Calculated properties

## an O vacancy with added SH near the interface of amorphous SiO2 on amorphous InGaZnO4, 1.3 Å into the amorphous InGaZnO4 from interface 1
r2SCAN meta-GGA results
remark: one site in one model; one charge is only metastable; the glass itself may hold the carrier; the passivant doesn't stay bonded at the defect; includes a wider rearrangement of the stack; an unsure charge correction; the same calculation in HSE06 missed its lab check
+6/+5 trap level above the valence band edge of amorphous InGaZnO4: -0.33 eV
+5/+4 trap level above the valence band edge of amorphous InGaZnO4: 2.11 eV

## ferroelectric Pca2_1 ZrO2(001) film sandwiched between W(110) electrodes under short-circuit conditions, 8 cation planes thick, bcc W strained to fit the film, abrupt single-domain model, polarization counted from cubic fluorite, with 1/2 O removed and 1/2 N added for each outermost cation at its top interface, polarized away from the top interface
RPBE on r²SCAN+rVV10 geometries results
remark: the same calculation in HSE06 missed its lab check
electron Schottky barrier height with polarization pointing away from the interface: 1.27 eV
E_C − E_F at the interface that the polarisation points towards: 1.69 eV
hole barrier height for polarization directed away from the interface: 2.68 eV
p-type Schottky barrier with polarisation pointing towards the interface: 2.26 eV

## the aqueous cleavage of the Si-O bond of Si(CH2CH2CF3)(CH3)2-OSiH3 (a cluster model of a silylated oxide or low-k film) by OH⁻, 3 further explicit waters, etchant at 1 mol/L, associative path
r²SCAN-D4/SMD//B3LYP-D4 results
remark: this method missed its lab check
ΔG of the reactant complex vs. separated reactants (25 °C): 30.6 kJ mol⁻¹
ΔG_TS1 relative to the sum of the isolated reactants (Si–O bond making, T = 25 °C): 70.1 kJ mol⁻¹
free energy of the adduct intermediate relative to the isolated reactants at 25 °C: 65.6 kJ mol⁻¹
Gibbs free energy change ΔG on going from the separated reactants to the second TS (Si–O scission) at 25 °C: 70.9 kJ mol⁻¹
relative Gibbs energy of the post-reaction complex (25 °C, separated reactants as zero): -2.5 kJ mol⁻¹

## Sb on Ru's site in amorphous Ru70Ta30, mean over sites
RPBE on r²SCAN geometries results
remark: not checked against measurements; a learned potential made the glass
substitution energy relative to bulk Sb and bulk Ru: 0.61 eV

## TaC (Fm-3m), Na migration by the vacancy mechanism, on Ta's site, paired with a vacancy of Ta
r2SCAN meta-GGA results
remark: not checked against measurements; activation energies built on it missed their lab check
3D migration barrier: 5.26 eV
peak energy of the highest impurity–vacancy exchange step, measured from the most strongly bound impurity–vacancy pair: 3.21 eV

## silicon (Fd-3m), Ge replacing Si at a full screw dislocation, Burgers vector 1/2⟨110⟩, line along ⟨110⟩, core structure: glide set, reconstructed with a double period, one defect per 15.4 Å of line
HSE06 on r²SCAN geometries results
remark: the same calculation in r2SCAN missed its lab check
dislocation binding energy for a Fermi level 0.22 eV above the valence band maximum, positive if attractive: 0.06 eV
dislocation binding energy for a Fermi level 0.95 eV above the valence band maximum, positive if attractive: 0.06 eV

## InGaZnO4 in the amorphous state, In atom (with a share of the trapped electrons; neighbours O at 2.14, 2.18, 2.30 and 2.32 Å; nearest metal Ga at 2.61 Å; 1.52 Å from the defect) at an O vacancy with one H 2.6 Å away (charge -1; as H on metal; the missing O was bonded to 1 In, 1 Ga and 1 Zn; the metals nearest to the vacant site are In at 1.5 Å, Ga at 1.6 Å, Ga at 2.6 Å, Ga at 3.5 Å and Ga at 3.6 Å)
HSE06 on r²SCAN geometries results
remark: such values missed their lab check, which had only other elements; a learned potential made the glass; the structure isn't a minimum in HSE06; metals trap two of the electrons, and in HSE06 such forms are almost never as stable as charge +1
¹¹⁵In NQCC (C_Q): -292 MHz
EFG tensor asymmetry: 0.53

## zinc-blende ZnS (F-43m), S monovacancy, charge 0, atom: Zn with 3 S at 2.39 to 2.45 Å and 2 Zn at 2.89 Å, 1.8 Å from the defect
r²SCAN ΔSCF results
remark: such values missed their lab check, which had only other elements
Zn 2p XPS chemical shift relative to the defect-free host: 0.02 eV
initial-state Zn 2p binding-energy shift with respect to the pristine crystal: 0.16 eV
core-hole screening component of the zinc 2p XPS chemical shift vs. the defect-free crystal: -0.14 eV

## freestanding HfO2 membrane with (011) faces and 8 cation layers, derived from the monoclinic P21/c polymorph, 3 added O (peroxo) per side per 37 Å² cell
r²SCAN+rVV10 results
remark: not checked against measurements
average cation Bader charge in cation layer 1 from the surface (averaged over both surfaces): 2.60 e
average cation Bader charge in cation layer 2 from the surface (averaged over both surfaces): 2.63 e
average cation Bader charge in cation layer 3 from the surface (averaged over both surfaces): 2.66 e
average cation Bader charge in cation layer 4 from the surface (averaged over both surfaces): 2.65 e

## reaction Rh(cod)(Cp)* → Rh(cod)* + (Cp)* on Rh(211) precovered with 1.1 (Cp) per nm², 1.78 nm² cell, cod: 1,5-cyclooctadiene
harmonic transition-state theory on RPBE//rev-vdW-DF2 results
remark: may be too fast, as any rise to the separated fragments isn't counted
log10 γ (reaction probability per gas-phase collision with the surface, no blocking by the layer, 300 °C): -18.5

## InAl3P4 (P-43m), Ca dopant on an In site, alloy with ordered site occupancies
HSE06 hybrid DFT results
remark: not converged with the cell's size; a lower state may be missing; a charge may not be stable; the host's gap may be too narrow; not checked against measurements
ε(+1/0) − E_v: 0.03 eV
E_c − ε(+1/0): 2.37 eV

## reaction 1/2 [ScI3]2(g) + 4 SiCl4(g) + 7/2 H2(g) → ScSi(s) + 3 SiCl3I(g) + 7 HCl(g)
ωB97M-V with measured sublimation enthalpies and rev-vdW-DF2's formation energy of the solid results
remark: this method missed its lab check
reaction enthalpy at 298 K: 6.58 eV

## Cu2O (Pn-3m), interstitial S, in the lowest form on its migration path
r2SCAN meta-GGA results
remark: a rival form or path lies close; the supercell may bias an open shell's anisotropy; depends on the cell's size; not checked against measurements
lowest eigenvalue of the elastic dipole tensor in charge state 0 (positive for lattice expansion): 13.4 eV
P_2 (q = 0), elastic dipole tensor eigenvalue with P_1 ≤ P_2 ≤ P_3 (positive for expansion): 15.0 eV
maximum eigenvalue of the elastic dipole tensor P_ij for q = 0 (positive = expansive): 16.2 eV

## the reaction CH3CH2OH* → CH3CH2O* + H* on Ru(0001) precovered with 5.9 Cl per nm², 1.02 nm² cell
harmonic transition-state theory on r²SCAN+rVV10//rev-vdW-DF2 results
remark: the same calculation in rev-vdW-DF2 missed its lab check on clean surfaces' barriers
lg(k_fwd/s⁻¹) at 200 °C: 3.7
lg(k_fwd/s⁻¹) at 300 °C: 5.3
lg(k_fwd/s⁻¹) at 400 °C: 6.5
log10 of the reverse rate constant in s⁻¹ at 300 °C, per site at unit coverages: 4.9

## the aqueous equilibrium [Ni(C6H5N3)(H2O)5]²⁺ + C6H5N3 ⇌ [Ni(C6H5N3)2(H2O)4]²⁺ + H2O, ligand, in any protonation state: benzotriazole
ωB97M-V/C-PCM//B3LYP-D4 with no outer waters results
remark: the same calculation in ωB97M-V/SMD missed its lab check
log10 of the stability constant at 25 °C: 3.7

## gaseous WH(SiCl3)Cp2
ωB97X-D3(BJ) results
net dipole moment: 7.06 D

## F-decorated V_O near the interface between Al2O3 and GaN(0001), 1.1 Å from the N-face GaN (000-1) interface (interface 2) into the amorphous Al2O3
HISS results
remark: one site in one model; a nearby site is lower; a lower state of another sort isn't counted; a lower structure may be missing; not checked against measurements
F binding energy E_b (free-atom reference, E_F at the GaN VBM, positive = bound): 5.56 eV

## aqueous [Bi(SO4)2(H2O)6]⁻, distorted dodecahedral, singlet, ligand bound by 2 sulfuryl O; ligand, in any protonation state: sulfate
ωB97M-V/SMD//B3LYP-D4 with no outer waters results
IAO-derived charge on the bismuth atom: 1.78 e
IAO ligand charge q(SO4), mean per ligand: -1.60 e
mean IAO partial charge on the H₂O ligands: 0.07 e
highest IAO charge on any H atom: 0.427 e

## rutile titanium dioxide, interstitial H atom, net magnetization 0 μB (q = +1), 1 μB (q = 0)
DD-r²SCAN results
remark: depends on the cell's size; such values missed their lab check
vertical photoionisation energy for electron release from charge state 0: 1.16 eV

## short-circuited CoSi2(001)/Hf0.5Zr0.5O2(001)/CoSi2(001) capacitor with a ferroelectric Pca2_1 film and Si-terminated electrodes, 8 cation planes thick, ordered alloy, fluorite-type CoSi2 strained to fit the film, abrupt single-domain model, polarization counted from cubic fluorite, with 1/2 F added for each outermost cation at its top interface, at the top electrode
TASK on r²SCAN+rVV10 geometries results
remark: the same calculation in r2SCAN+rVV10 missed its lab check; the electrode is strained by up to 5.1%; an electrode reconstructed; includes any change in the interface's bonding
n-type SBH difference between polarization states (away from minus toward the electrode): 0.07 eV

## aqueous conversion of [Ba(C2H6O7P2)(H2O)7] (tricapped trigonal prismatic, singlet, ligand bound by 2 phosphoryl O, protonated at alcohol O and phosphoryl O ×2) to [Ba(C2H6O7P2)(H2O)6] (capped square antiprismatic, singlet, ligand bound by 1 alcohol OH and 2 phosphoryl O, protonated at coordinated alcohol O and phosphoryl O ×2), balanced by liquid water; ligand, in any protonation state: 1-hydroxyethane-1,1-diphosphonate
ωB97M-V/SMD//B3LYP-D4 with no outer waters results
remark: not checked against measurements
standard-state Gibbs free energy change (25 °C): -5.2 kJ mol⁻¹

## cubic Y2O3 (Ia-3), Co on Y's site, charge -2, spin 1, on the Y site with 6 O at a mean 2.28 Å, about C1 symmetry, nucleus: O with 4 Y at 2.24 to 2.30 Å, 3.74 Å from the atom with the most spin
DD-PBE0 on HSE06 geometries results
isotropic part of the ¹⁷O hyperfine tensor: 3.38 MHz
axial component of the ¹⁷O hyperfine tensor, (A∥ − A_iso)/2: 0.56 MHz
eQV_zz/h at the ¹⁷O nucleus: -0.76 MHz
spin density integrated over the atom's Voronoi cell: -0.026 electrons

## mixed H/Br-terminated Ge(100)-(2×1), made from the one-H-per-dimer-atom surface by replacing 3.1 H per nm² with Br, removal of one surface atom as GeBr(g), lateral cell area of 1.28 nm²
HSE06//r²SCAN+rVV10 results
remark: not checked against measurements; an upper bound
ΔE_removal at the most favorable site found, with any ligands drawn from the surface: 4.85 eV

## amorphous In-Ga-O with In:Ga = 2:1, Ga atom (bonded to 4 O; 3.59 Å from the defect) at interstitial H (charge -1; as a hydroxyl; nearest metals Ga at 2.5 Å, In at 2.5 Å, In at 2.9 Å, In at 2.9 Å and Ga at 2.9 Å)
r2SCAN meta-GGA results
remark: such values missed their lab check; a learned potential made the glass; metals trap two of the electrons, and in HSE06 such forms are almost never as stable as charge +1; includes a lasting rearrangement of the glass; the sign means little, as η is near 1
⁷¹Ga C_Q: 17.5 MHz
EFG tensor asymmetry: 0.96